Computed values

| compound | symmetry | system | functional | remark | result |
|---|---|---|---|---|---|
| Si (silicon) | Fd-3m, No. 227 | slip by 1/2[1-10] on (111), shuffle plane, p-type with a carrier density of 10×10²⁰ cm⁻³ | LDA on r2SCAN geometries | not checked against measurements | unstable stacking-fault energy, relaxed only along the normal 1437 mJ/m² |
| free pair of neutral scandium and gold atoms | - | different orbitals for different spins, lowest state found | scalar-relativistic MP2 | unlike r2SCAN's | excess of α over β electrons at an interatomic distance of 1.8 Å 0.00; excess of α over β electrons at an interatomic distance of 2 Å 0.00; excess of α over β electrons at an interatomic distance of 2.2 Å 0.00 |
| gaseous isopropoxodimethylaluminium dimer ([AlMe2(OiPr)]2) | - | Al atom (bonded to 2 O and 2 C; one of 2 alike), isolated gas-phase molecule | HSE06 ΔSCF on r2SCAN+rVV10 geometries | its lab check passed, but lacked some of these elements | Al 2p3/2 binding energy shift relative to Al bonded to 3 Cl in gas-phase AlCl3 -3.86 eV |
| Si2N2O (amorphous) | - | reaction Si-N + HBr → Si-Br + H-N of one molecule with one Si-N bond, at one 1.73 Å bond picked for a low transition state, with the attacked Si bonded to 1 O and 3 N, and the leaving N to 3 Si at angles of 93° and 156° to the bond, in the product | r2SCAN+rVV10 | a learned potential made the glass; the attacked bond doesn't fully break | net atomic charge on the attacked Si (Bader) 3.03 e; net atomic charge of the leaving N from Bader analysis -2.04 e; atoms-in-molecules (AIM) net charge of the molecule's bromine -0.70 e; AIM charge on the hydrogen atom being transferred 0.47 e |
| P-4m2 Si3Ge with 7.5×10²⁰ Ga atoms/cm³ occupying 6.25% of the Ge positions | - | ordered alloy phase, periodic dopants in the neutral charge state, undoped r2SCAN lattice vectors, spin-orbit effects omitted | HSE06 on r2SCAN geometries | this method missed its lab check | calculated bandgap shift of the undoped host with the same number of holes and a uniform compensating background -0.022 eV; optical effective mass of the undoped host with the same number of holes in a jellium background 0.343 m_0; unscreened plasma energy of the pristine host with as many holes and a uniform compensating background charge 1.74 eV |
| gas-phase reaction RuCp(dmpd) + H2 → RuCpH + Hdmpd | - | dmpd: 2,4-dimethylpentadienyl | ωB97M(2)//PBE0-D3(BJ) | not checked against measurements | enthalpy of reaction at 298 K 310.4 kJ mol⁻¹ |
| diamond (carbon) | - | vacancy, total magnetization (μB): 3 for q = -1, 2 for q = -2 | r2SCAN meta-GGA | such values missed their lab check | emission FWHM at 0 K for hole capture in charge state -2 0.22 eV |
| polar orthorhombic hafnium dioxide | Pca21, No. 29 | H-H pair (H(i)–H(i)), global-minimum configuration found for each charge state | r2SCAN meta-GGA | not checked against measurements | lowest eigenvalue of the elastic dipole tensor in charge state 0 (positive for lattice expansion) 6.5 eV; P2 (q = 0), elastic dipole tensor eigenvalue with P1 ≤ P2 ≤ P3 (positive for expansion) 7.2 eV; highest principal component of the elastic dipole tensor, P_max (charge state 0, positive for expansion of the host) 9.3 eV |
| monoclinic gallia | - | N replacing O, defect of charge -1 on the threefold O site shared by two Ga-centered tetrahedra, ignoring phonon scattering by free carriers, mean over all directions | HSE06 (partly with r2SCAN force constants) + T-matrix and Boltzmann transport | the same calculation in r2SCAN missed its lab check on dopants that give free carriers; the defect's scattering is probably a little low | 300 K lattice thermal conductivity at a defect density of 1E17 cm-3 16.2 W/(m K); lattice thermal conductivity (LTC) with 1 × 10^18 defects/cm^3 at T = 300 K 16.2 W/(m K); lattice thermal conductivity at 300 K for a defect concentration of 1 × 10¹⁹ cm⁻³ 16.2 W/(m K); kph (300 K, defect conc. 1e20 cm⁻³) 15.7 W/(m K); phonon heat conductivity for 1 × 10²¹ defects per cubic centimeter at 300 K 13.0 W/(m K) |
| the aqueous cleavage of the Si-C bond of Si(OH)F2-CH3 (a cluster model of a low-k organosilicate) by water | - | 3 further explicit waters, in pure water, an alternative to the lowest path found, associative path | PBE0-D3(BJ)/SMD//B3LYP-D4 | this method missed its lab check | overall free-energy barrier ΔG‡ (25 °C, largest climb from the reactants or any earlier minimum) 159.5 kJ mol⁻¹ |
| a-InGaZnO4 | - | O atom (bonded to 1 In, 1 Ga and 1 Zn; 3.59 Å from the defect) at an O vacancy holding two H (charge +2; as one H on metal and a hydroxyl; the missing O was bonded to 3 In and 1 Ga; nearest metals In at 2.1 Å, In at 2.2 Å, Ga at 2.3 Å, In at 2.4 Å and Ga at 3.4 Å) | LAK on r2SCAN geometries | such values missed their lab check; a learned potential made the glass | ¹⁷O quadrupole coupling C_Q (eQV_zz/h) 4.35 MHz |
| gas-phase reaction Mo(iPr)Cl5 → MoCl5 + iPr | - | - | a collision-limit estimate on ωB97M(2)//PBE0-D3(BJ) | not checked against measurements | upper-limit estimate of log10(k∞ / s⁻¹) at T = 200 °C 11.4; upper-limit estimate of log10(k∞ / s⁻¹) at T = 300 °C 12.9 |
| Al(CH3)* + H* → Al* + CH4* on the Ru(10-15) surface | - | - | harmonic transition-state theory on rev-vdW-DF2 | this method missed its lab check on barriers | base-10 logarithm of the per-site forward rate constant in s⁻¹ at 200 °C and unit coverages -1.7; base-10 logarithm of the per-site forward rate constant in s⁻¹ at 300 °C and unit coverages 0.8; base-10 logarithm of the per-site forward rate constant in s⁻¹ at 400 °C and unit coverages 2.6; log10(k_rev/s⁻¹) at 300 °C, per site at unit coverages 2.8 |
| gaseous Zn(SH) | - | name: (sulfanyl)zinc | ωB97M-V//ωB97X-D3(BJ) | - | Zn 4s character of the added electron's orbital in the geometry-optimised anion 54 %; S 3p character of the added electron's orbital in the geometry-optimised anion 36 %; excess-electron MO fraction outside the free atoms' occupied AO shells (optimized anion) 8 %; excess-electron orbital RMS radius (optimised anion) 2.3 Å |
| dissociative ionization of gas-phase GaBrI by electron impact to give GaBr⁺ + I + 2e⁻ | - | - | B2GP-PLYP-D3(BJ)//ωB97X-D3(BJ) | not checked against measurements | thermodynamic energy threshold E_thr at 0 K 10.54 eV |
| amorphous SiO2 with 4.1 OH per 100 Å² of surface | - | reaction O-H* + SiH3(NiPr2) → O-SiH2(NiPr2)* + H2 (SiH3(NiPr2) = (diisopropylamino)silane), slab cell with a surface area of 1.45 nm² | rev-vdW-DF2//r2SCAN+rVV10 | not checked against measurements; one patch of a glass that a learned potential made; the slab has a lower form | overall reaction energy, separated reactants to separated products -1.47 eV; reaction energy from the separated reactants to the separated products, with the surface annealed -1.58 eV |